crystal  space group  system  observed  functional  result
wurtzite MgSe  P6$_3$mc, hexagonal  ε_[11$\bar{2}$0] = -2.25%, uniaxial  unstrained MgSe (zinc blende, F-43m): band gap 4.05 eV (300 K)  rVV10  calculated electronic band gap 2.50 eV
TaTcIrAl  P4$_2$/mmc, tetragonal  -  -  optB88-vdW  density of states N(E) averaged over approximately E$_F$ ± 0.2 eV 0.144 states/eV per atom